Within Tersoff (force field), hexagonal SiGe in P-6m2 (+2% uniaxial strain along [11-20]) is found to have a V/N of 21.5 Å^3/atom.